PBE+D3(BJ)+SOC run on GaCBr, sheet, two layers, parallel, Br over Br (remark: doubtful) finished: density of states within about 0.2 eV of the Fermi energy = 0.135 states/eV per atom
rVV10 run on CrSe2, two-dimensional crystal finished: density of states within about 0.2 eV of the Fermi energy = 0.807 states/eV per atom, spin polarisation of the electronic states near the Fermi level = 84.80 %, largest local magnetic moment (spin contribution) = 2.353 μ_B
LDA (VWN) run on Ti2Te2P, two-dimensional crystal, two layers, parallel, Te over P finished: density of states within about 0.2 eV of the Fermi energy = 0.473 states/eV per atom
LDA run on ZnAl2S4, two-dimensional crystal, two layers, turned 180°, S over S finished: density of states within about 0.2 eV of the Fermi energy = 0.137 states/eV per atom
LDA run on HfTe2, sheet, two layers, parallel, Te over a deeper Te finished: density of states within about 0.2 eV of the Fermi energy = 0.279 states/eV per atom
LDA run on SiTe2, two-dimensional crystal finished: density of states within about 0.2 eV of the Fermi energy = 0.447 states/eV per atom
PBEsol run on VS2, sheet, two layers, turned 180°, S over S finished: density of states within about 0.2 eV of the Fermi energy = 0.709 states/eV per atom, spin polarisation of the electronic states near the Fermi level = -14.94 %, largest local magnetic moment (spin contribution) = 0.487 μ_B
PBE run on NbSe2, sheet, two layers, turned 180°, Se over a hollow finished: density of states within about 0.2 eV of the Fermi energy = 0.858 states/eV per atom
PBEsol run on TaS2, two-dimensional crystal, two layers, parallel, S over S finished: density of states within about 0.2 eV of the Fermi energy = 0.728 states/eV per atom
LDA run on FeBr2, two-dimensional crystal, two layers, parallel, Br over Br finished: density of states within about 0.2 eV of the Fermi energy = 0.871 states/eV per atom, spin polarisation of the electronic states near the Fermi level = -99.99 %, largest local magnetic moment (spin contribution) = 3.478 μ_B, bilayer E_bind per unit area = 0.097 J m⁻²
PBE+D3(BJ) run on TiS2, sheet, two layers, turned 180°, S over S finished: density of states within about 0.2 eV of the Fermi energy = 0.137 states/eV per atom, bilayer E_bind per unit area = 0.340 J m⁻²
LDA run on GeSb2S4, two-dimensional crystal, two layers, turned 180°, S over Sb finished: density of states within about 0.2 eV of the Fermi energy = 0.104 states/eV per atom, bilayer E_bind per unit area = 0.290 J m⁻²